Computed values

compound	case	functional	remark	minimum over time of the distance from the projectile to the nearest H atom [Å]	minimum over time of the distance from the projectile to the nearest O atom [Å]	minimum over time of the distance from the projectile to the nearest Si atom [Å]	energy of the most energetic O recoil in the target [eV]	energy of the most energetic Si recoil in the target [eV]	energy of the most energetic H recoil in the target [eV]
amorphous SiO2 slab bearing 1.4 free OH groups per square nanometer	one impact of a neutral 25 eV H atom, perpendicular impact, aimed 0.34 Å laterally from an O atom lying 0.6 Å beneath the top and 1.46 Å from a Si atom 1.2 Å beneath the top, 0 K slab	r²SCAN molecular dynamics	one trajectory, not a mean; a learned potential made the glass	1.03	0.57	0.85	2.47	1.14	0.08